DFT results

[r2SCAN molecular dynamics] chlorine-terminated silicon (111) surface with one Cl on each topmost atom, recoil ejection of SiCl from the surface, kick 25° from the outward normal at a random open azimuth to the group SiCl as a whole, which has 3 Si-Si bonds to the surface and whose Si lies 2.06 Å below the highest atom, 1.15 nm² cell at 0 K, one trajectory after a recoil of 9.819 eV: spin magnetic moment within the atom-centered spheres of the SiCl at 115.02 fs into the trajectory = 0.00 μB, spin magnetic moment within the atom-centered spheres of the SiCl at 142.56 fs into the trajectory = 0.00 μB, spin magnetic moment within the atom-centered spheres of the SiCl at 176.41 fs into the trajectory = 0.17 μB, spin magnetic moment within the atom-centered spheres of the SiCl at 214.72 fs into the trajectory = 0.31 μB